Computed values

formula & symmetry & theory & elastic Debye temperature θ$_{D}$ [K] & lab value \\
\hline
Sr2N2Cl & C2/c & PBEsol & 305.6 & - \\
Rb2ZnSnTe4 & I-42m & LDA & 158.5 & - \\
ZnMgSe$_{2}$ & I-42d & PET-OMAD-S (machine-learned potential) & 245.8 & - \\
TaCr$_{5}$ & P6/mmm & r²SCAN & 354.2 & - \\
HfLaN$_{2}$ & R-3m & PBEsol & 481.4 & - \\
VLuYAsO$_{8}$ & I-4m2 & SevenNet-l3i5 (machine-learned potential) & 434.1 & - \\
copper germanium sulfide (Cu$_{2}$GeS$_{3}$) & Cmc2$_{1}$ & PBEsol & 359.6 & Cu2GeS3 (Cc): Debye temperature = 254 K (300 K) \\
Ti3Pt3Pb2Si & P3m1 & PBEsol & 272.5 & - \\
AgLi$_{4}$I$_{5}$ & R3m & PBEsol & 118.1 & - \\
Pt$_{5}$Ru & Cmmm & HSE06 & 280.5 & - \\
GaAu$_{3}$Ba$_{2}$ & Pmm2 & r²SCAN & 151.0 & - \\
GaAcBaO$_{4}$ & I4mm & PBEsol & 375.2 & - \\